* pristine α-Al2O3(1-102), Si atom (bonded to 3 C and Cl) of intact adsorbed SiMe3Cl, adsorbed at a surface density of 0.82 × 10¹⁴ per cm²: r2SCAN ΔSCF on r2SCAN+rVV10 geometries (remark: its lab check passed, but had no case like this; at best metastable, as a reacted form is lower) BE(Si 2p3/2) relative to E_vac of the surface prior to adsorption (single-line experimental calibration) 106.94 eV
* nitrogen substituting for oxygen together with added hydrogen near the amorphous Al2O3/amorphous InGaZnO4 interface, in the amorphous InGaZnO4, 0.6 Å away from interface 2: hybrid DFT (HSE06) (remark: one site in one model; the passivant doesn't stay bonded at the defect; this method missed its lab check) 14N isotropic hyperfine interaction at the main spin-bearing atom, charge state +5 44.1 MHz
* a-GaZnO (Ga:Zn = 1:1), O atom (bonded to 2 Ga and 1 Zn; 3.42 Å from the defect) at an O vacancy holding one H (charge +1; as H on metal; the missing O was bonded to 2 Ga and 1 Zn; nearest metals Ga at 1.5 Å, Ga at 2.1 Å, Zn at 2.3 Å, Ga at 3.3 Å and Ga at 3.4 Å): HSE06 on r2SCAN geometries (remark: such values missed their lab check; a learned potential made the glass) NQCC C_Q for ¹⁷O 5.39 MHz
* amorphous In-Ga-Zn oxide (In:Ga:Zn = 2:3:1), O atom (bonded to 2 In, 1 Ga and 1 Zn; 3.70 Å from the defect) at interstitial H (charge +1; as a hydroxyl; nearest metals Ga at 2.5 Å, In at 2.6 Å, In at 2.6 Å, In at 2.8 Å and Zn at 3.2 Å): LAK on r2SCAN geometries (remark: such values missed their lab check; a learned potential made the glass; includes a lasting rearrangement of the glass) NQCC C_Q for ¹⁷O 1.84 MHz
* intact Ge-O bond near the GeO2/Ge interface on the (001) face, 1.4 Å into the amorphous GeO2 from interface 1, total charge 0, reaction: among the atoms of Ge-O + H2O, a step that breaks Ge-O and O-H and forms Ge-O and O-H: r2SCAN+rVV10 (remark: one path at one site in one model; not checked against measurements) reaction energy, ΔE 0.26 eV
* antiferrodistortive strontium titanium trioxide, vacant titanium site, spin-polarized, total moment 1 μB at charge state -1 and 0 μB at charge state -2, not the lowest-energy structure but a metastable one at charge state -2: DFT (r2SCAN) (remark: one charge is never the lowest (negative U); depends on the cell's size; may include a distortion of the host itself; such barriers missed their lab check, and real ones can be far lower) classical electron capture barrier at charge -1 from the configuration coordinate diagram 0.00 eV
* coherent epitaxial film of Al0.25Ga0.75N on the (0001) surface of GaN, Ga atom (bonded to 3 N at 1.93 to 1.94 Å; 2.0 Å from the defect's centre; 1.6 Å into the Al0.25Ga0.75N from the interface at the Ga face (0001) of GaN) at an N vacancy (charge +1; 1.0 Å into the Al0.25Ga0.75N from the interface at the Ga face (0001) of GaN) in a stack: hybrid DFT (HSE06) (remark: one small model of the interface; the alloy is an ordered stand-in) ground-state Ga partial charge from intrinsic atomic orbitals 0.69 e
* P on Si's site with added H near the interface of HfO2/SiO2 on Si(001), 3.1 Å deep in Si, interface 1, top SiO2/Si(001) interface: hybrid DFT (HSE06) (remark: one site in one model; the passivant doesn't stay bonded at the defect) integrated spin density in charge state +2 0.00 μ_B
* bond scission in adsorbed SiI3 yielding SiI2* + I* on the Ni/Si termination of NiSi(010) (Miller indices for b < a < c): optB88-vdW//rev-vdW-DF2 (remark: not checked against measurements; an adsorbate has partly split) reaction energy E_rxn, non-interacting separate adsorbates -0.67 eV
* Si dangling bond (backed by two O and one Si) with added SH near the interface of SiO2 on Si(001) (model 2), in the amorphous SiO2, 0.9 Å away from interface 1: DFT (r2SCAN) (remark: one site in one model; a nearby site is lower; a lower state of another sort isn't counted; the site was built around H, so may be tight; a lower structure may be missing; its depth differs with its charge; not checked against measurements) binding energy (positive if bound) relative to a free SH radical, charge 0 before and after 3.51 eV
* fluorinated monoclinic ZrO2(001), with 7.5 bridging F per nm², etch step *ZrF2 + HCl(g) → *ZrF2-Cl + H (on 1 O) (HCl splitting its H-Cl bond), in-plane cell area of 1.07 nm²: rev-vdW-DF2//r2SCAN+rVV10 (remark: not checked against measurements) energy of the product state with respect to the non-interacting reactants -1.09 eV
* S vacancy filled by CF in a freestanding 2H-WS2 monolayer: r2SCAN+rVV10+SOC (remark: a carrier spreads over the cell; such values missed their lab check) charge-state transition level (0/−) referenced to the VBM 0.46 eV, charge-state transition level (0/−) under the CBM 1.25 eV, Fermi-level position of the 0/-1 charge-state transition, with the vacuum level as zero -5.26 eV
* PtAl2 (platinum dialuminide) (space group Fm-3m, no. 225), vacancy-mediated molybdenum diffusion, substituting for Al, as a complex with a vacant Al site: PBEsol on r2SCAN geometries (remark: the same calculation in r2SCAN missed its lab check) diffusion activation energy at constant vacancy concentration 1.43 eV
* InSb:Ge (F-43m, N_Ge = 9.0×10²⁰ cm⁻³, 6.25% of In sites), neutral dopant in a periodic supercell, lattice parameters fixed at undoped r2SCAN+rVV10 values, -43m site symmetry: DFT (r2SCAN) (remark: not checked against measurements) ⟨d_NN⟩ around Ge 2.737 angstrom, distance of Ge from the ideal lattice position 0.00 angstrom, mean bond distance between the atom to be replaced and its first neighbours in the perfect host crystal 2.824 angstrom
* zinc-blende Si0.5Ge0.5 (space group F-43m, no. 216), cadmium substituting for silicon, an ordered alloy, charge 0, spin 1, about C3v symmetry, nucleus: Si with 4 Ge at 2.38 to 2.41 Å, 2.38 Å from the atom with the most spin, mean of 6 alike: DD-PBE0 on HSE06 geometries (remark: the ground state is unsure; probably depends on the cell's size) ∫(ρ↑ − ρ↓) dV over the atom's Voronoi cell 0.034 electrons
* CH3OH(ads) → CH2OH(ads) + H(ads) on Ru(0001) with 1.3 nm⁻² of preadsorbed hexafluoroacetylacetonate, 1.59 nm² cell, hfac: hexafluoroacetylacetonate: optB88-vdW//rev-vdW-DF2 (remark: the same calculation in rev-vdW-DF2 missed its lab check on clean surfaces' barriers; the clean surface's cell may differ in width) ΔΔE_TS (covered − clean, each vs. gas phase) -0.35 eV